Calculations on the reaction SiH2Cl2(g) → SiH2Cl* + Cl* (dissociative adsorption) at the two atoms of the upper terrace's last dimer (bare Si and bare Si) on Si(001)-(2×1) with SB steps having rebonded edges and H passivation away from the reaction site (4.73 nm² supercell) with HSE06-D3(BJ)//r2SCAN+rVV10 with a CCSD(T) cluster correction (remark: not checked against measurements) yield an adsorption energy prior to reaction, negative for binding of -0.31 eV and a reaction energy ΔE, separated reactants → product of -2.24 eV. Calculations on the reaction Zn-O-H* + HfCl4 → Zn-O-HfCl3* + HCl (next cycle's ligand exchange; following O-H* + ZnMe2 → O-ZnMe* + CH4 and then O-ZnMe* + H2O → O-Zn(OH)* + CH4; the grafted Zn is bonded to one O and one OH of the surface) on OH-terminated α-cristobalite SiO₂(101), 4.9 single SiOH/nm² (1.63 nm² supercell) with RPBE//r2SCAN+rVV10 (remark: not checked against measurements) yield an adsorption energy prior to reaction, negative for binding of -0.97 eV, an E_rxn (separated products vs. separated reactants) of 0.16 eV, an energy of reaction from isolated reactants to adsorbed products, before any product desorbs of 0.13 eV and a product desorption energy of 0.04 eV. Calculations on the etch step (*NH)2(*O)Si(OH) + HF(g) → (*NH)2(*O)SiF + H2O(g) (HF replacing OH) on NH₂/OH/NH-terminated a-Si₂N₂O (1.7, 3.4 and 3.4 groups/nm², respectively) (Si site with initial bond lengths Si-O 1.62, 1.66 Å and Si-N 1.70, 1.73 Å, breaking the 1.62 Å bond, 1.18 nm² cell) with RPBE//r2SCAN+rVV10 (remark: not checked against measurements; one patch of a glass that a learned potential made; one site of one small amorphous model; the surface is metastable, as it has a lower form) yield a pre-reaction adsorption energy (negative = favorable) of -0.27 eV. With r2SCAN+rVV10, we obtain for the reaction O-SiMe2(NMe2)* + H2O → O-SiMe2(OH)* + HNMe2 (co-reactant's ligand exchange; following O-H* + SiMe2(NMe2)2 → O-SiMe2(NMe2)* + HNMe2; the grafted Si is bonded to one O of the surface) on hydroxylated m-HfO₂(1̄11) with 2.3 terminal and 2.3 bridging OH groups per nm² (1.31 nm² supercell) (remark: not checked against measurements) an adsorption energy prior to reaction, negative for binding of -1.31 eV, an E_rxn (separated products vs. separated reactants) of 0.39 eV, a reaction energy ΔE, separated reactants → separated products, at the most favorable site found of -0.61 eV, an energy of reaction from isolated reactants to adsorbed products, before any product desorbs of -1.12 eV and a product desorption energy of 1.51 eV. With r2SCAN+rVV10, we obtain for the etch step (*Si)2GeCl2 + HCl(g) → (*Si)GeCl3 + *SiH (HCl breaking the Ge-Si back bond; once the site has reacted with 1 Cl2) on Si₀.₅Ge₀.₅(100)-(2×1) surface, each dimer atom capped by one Cl (reactant-state bonds at one Ge centre: r(Ge–Cl) = 2.14/2.24 Å, r(Ge–Si) = 2.37/2.46 Å, cell area = 1.22 nm²) (remark: not checked against measurements; includes the strain of a crowded layer; one random arrangement of the alloy) a pre-reaction adsorption energy, negative for a bound state of -0.19 eV and a ΔE_rxn (separated reactants → product) of -0.85 eV. With r2SCAN+rVV10, we obtain for the reaction Ge-H* + MoO2Cl2 → Ge-MoO2Cl* + HCl (ligand exchange on a hydrogen-ended surface) on 2×1-reconstructed Ge(100) with each dimer atom terminated by one H (1.28 nm² supercell) (remark: not checked against measurements) an adsorption energy prior to reaction, negative for binding of -0.48 eV, an E_rxn (separated products vs. separated reactants) of 0.44 eV, an energy of reaction from isolated reactants to adsorbed products, before any product desorbs of 0.18 eV and a product desorption energy of 0.25 eV. Calculations on the reaction SiHCl3(g) → SiCl3* + H* (dissociative adsorption) at two neighbouring atoms of a step's edge (bare C and bare C) on H-precovered 4H-SiC(0001) surface with bilayer steps, bare only where the reaction needs open sites (2.62 nm² supercell) with RPBE//r2SCAN+rVV10 (remark: not checked against measurements) yield an adsorption energy prior to reaction, negative for binding of 0.21 eV and a reaction energy ΔE, separated reactants → product of -2.21 eV. Calculations on the etch step (*N)2(*NH)Si(SH) + H2O(g) → (*N)2(*NH)Si(OH) + H2S(g) (H2O replacing SH) on β-Si₃N₄(0001) with NH₂ and NH coverages of 6.0 and 6.0 nm⁻² (cell area 1.50 nm²) with r2SCAN+rVV10 (remark: not checked against measurements) yield a pre-reaction adsorption energy (negative = favorable) of -0.42 eV, an energy of reaction for infinitely separated reactants and products of -0.67 eV, a ΔE_rxn from isolated reactants to adsorbed products (before desorption) of -1.03 eV and a desorption energy of the gas-phase product of 0.36 eV. With HSE06-D3(BJ)//r2SCAN+rVV10, we obtain for the reaction Mg(C5H5)2(g) → MgC5H5* + C5H5* (dissociative adsorption; MgC5H5 goes to the Ga atom and C5H5 to the As atom) at two top atoms that surface each other across a trough (bare Ga and bare As) on clean GaAs(110) (1.35 nm² cell) (remark: not checked against measurements) an adsorption energy prior to reaction, negative for binding of -1.20 eV and a reaction energy ΔE, separated reactants → product of 0.53 eV.